A neutral La vacancy (VLa) (next to 12 Cu, 1 La and 3 Zn) in intermetallic La₃Cu₈Zn [#156] (36 atoms/cell) was studied in r²SCAN, where its density of states within about 0.4 eV of the Fermi energy equals 0.529 states/eV per atom.
Within AM05, an Ag-for-Ti substitution (AgTi) in anti-CdI2-type Ti₂O (1 out of 18) is found to have a density of states within about 0.4 eV of the Fermi energy of 0.526 states/eV per atom.
A neutral Sn vacancy (VSn) in intermetallic Ca₂ZnSn [#123] (32 atoms/cell) was studied in GGA-PBEsol, where its density of states within about 0.4 eV of the Fermi energy equals 0.488 states/eV per atom.
Within LDA, Ge₂Si₃C₅ [#44] is found to have a density of states within about 0.4 eV of the Fermi energy of 0.128 states/eV per atom.
intermetallic NbPt₃ [#139] was studied in r2SCAN+SOC, where its density of states within about 0.4 eV of the Fermi energy equals 0.525 states/eV per atom.
Hf substituting for Cu in La2Cu2O5 [Pbam] (1 in 8) was studied in HISS, where its density of states within about 0.4 eV of the Fermi energy equals 0.159 states/eV per atom.
Within HSE, a neutral Co vacancy (VCo) in indium cobalt titanium sulfide InCoTiS₃ [#11] (36 atoms/cell) (remark: doubtful: the average over energy may be far from the value at the Fermi level itself, and can even change the other way) is found to have a density of states within about 0.4 eV of the Fermi energy of 0.076 states/eV per atom and a spin polarization around the Fermi energy of -75.09 %.
Within r²SCAN, intermetallic CaPdAg [#74] is found to have a density of states within about 0.4 eV of the Fermi energy of 0.337 states/eV per atom, an arithmetic mean of the Voigt and Reuss shear moduli of 33.09 GPa, an E_Hill of 87.59 GPa, a ν (Hill average) of 0.324, a longitudinal wave speed cL in a polycrystal of 4.260 km s⁻¹ and a transverse elastic wave velocity in the polycrystal of 2.175 km s⁻¹.
Sc₄CN [#10] was studied in r²SCAN, where its density of states within about 0.4 eV of the Fermi energy equals 0.693 states/eV per atom.
Within r²SCAN, a Co-for-Ti substitution (CoTi) in 1T-TiTe₂ (1 out of 9) is found to have a density of states within about 0.4 eV of the Fermi energy of 0.430 states/eV per atom.
Within HSE, a neutral Ag-on-Pt antisite (AgPt) (site 4 of 4) in intermetallic Y₂Pt₉Ag [#123] (24 atoms/cell) is found to have a density of states within about 0.4 eV of the Fermi energy of 0.567 states/eV per atom.
Within LDA, GaSn₆Ge₈C₃ [#1] (dopant pair: middle) is found to have a density of states within about 0.4 eV of the Fermi energy of 0.125 states/eV per atom.
Within HSE12s, W substituting for Ti (site 1 of 3) in TaTi5C4Si2 [P-3m1] (1 in 20) is found to have a density of states within about 0.4 eV of the Fermi energy of 0.265 states/eV per atom.
A neutral Rh vacancy (VRh) in intermetallic TiRhAl₅ [#123] (28 atoms/cell) was studied in HSE, where its density of states within about 0.4 eV of the Fermi energy equals 0.324 states/eV per atom.
Within r²SCAN, a Cd-for-Ag substitution (CdAg) (site 2 of 2) in Ag₂AuGeSe₄ [#82] (1 out of 8) is found to have a density of states within about 0.4 eV of the Fermi energy of 0.455 states/eV per atom.
Within HSE, SnGe6Si [Cm] is found to have a density of states within about 0.4 eV of the Fermi energy of 0.024 states/eV per atom.
Within LDA, neutral interstitial C (Cᵢ) in intermetallic Zr₃Ir₂RhAl₃ [#157] (27 atoms/cell) is found to have a density of states within about 0.4 eV of the Fermi energy of 0.555 states/eV per atom.
Within BLYP, neutral interstitial B (Bᵢ) in tantalum tungsten silicide TaWSi₄ [#12] (36 atoms/cell) is found to have a density of states within about 0.4 eV of the Fermi energy of 0.215 states/eV per atom.
A neutral Sc-on-Sn antisite (ScSn) in scandium tin antimonide Sc₁₀Sn₃Sb₃ [#189] (32 atoms/cell) was studied in r²SCAN, where its density of states within about 0.4 eV of the Fermi energy equals 0.894 states/eV per atom.
Within TM, Pd substituting for V in V [Im-3m] (1 in 32) is found to have a density of states within about 0.4 eV of the Fermi energy of 1.501 states/eV per atom.
Within AM05, a neutral Ag-on-Al antisite (site 2 of 3) in YAg7Al5 [C2] (26-atom cell) is found to have a density of states within about 0.4 eV of the Fermi energy of 0.324 states/eV per atom.
Within HSE06+D3(BJ), As substituting for Ta (14-fold site) in Ta2Se [P4/nmm] (1 in 16) is found to have a density of states within about 0.4 eV of the Fermi energy of 0.405 states/eV per atom.
A neutral Te vacancy (site 1 of 3) in Hf2TaSe3Te3 [P3m1] (36-atom cell) was studied in r2SCAN+D3(BJ), where its density of states within about 0.4 eV of the Fermi energy equals 0.417 states/eV per atom.
A neutral vanadium vacancy (Vac_V) in intermetallic V₂Mo₂Al₃ [#166] (28 atoms/cell) was studied in vdW-DF-C09, where its density of states within about 0.4 eV of the Fermi energy equals 0.614 states/eV per atom.